{"compound": "amorphous In-Ga mixed oxide with a molar In-to-Ga ratio of 1:1", "system": "O atom (neighbours Ga at 1.86 Å (which has 4 O), Ga at 1.96 Å (4 O), In at 2.06 Å (6 O); 3.01 Å from the defect) at an O vacancy with one H 2.1 Å away (charge -1; as H on metal; the missing O was bonded to 2 In and 1 Ga; the metals nearest to the vacant site are Ga at 1.6 Å, In at 2.0 Å, In at 2.2 Å, In at 3.7 Å and Ga at 3.7 Å)", "method": "LAK on r2SCAN geometries", "remark": "such values missed their lab check; a learned potential made the glass; it may ionize in a larger cell; metals trap two of the electrons, and in HSE06 such forms are almost never as stable as charge +1", "¹⁷O QCC (C_Q) [MHz]": 5.40, "EFG asymmetry parameter η": 0.31}
{"compound": "reaction of adsorbed RuOF4 with adsorbed H to give adsorbed RuOF3 and adsorbed HF on Ru(0001) pre-covered with 11.8 H atoms per nm²", "system": "periodic surface cell of 1.02 square nanometres", "method": "rev-vdW-DF2", "remark": "this method missed its lab check on clean surfaces' barriers; the barrier may be too low, as DFT didn't follow the whole path; DFT didn't follow the whole path", "activation energy E_a (reference: reactants adsorbed separately) [eV]": 0.89}